Formula & Case & Functional & Al-C bond length within the adsorbate [Å] & Longest C-C bond length within the adsorbate [Å] & Longest Al-O bond length within the adsorbate [Å] & Longest C-O bond length within the adsorbate [Å] & C-H bond length within the adsorbate [Å] \\
\hline
Al(acac)(CH3) adsorbed on Al/Ru-terminated RuAl(110) & acac: acetylacetonate & rev-vdW-DF2 & 1.96 & 1.51 & 1.89 & 1.42 & 1.21 \\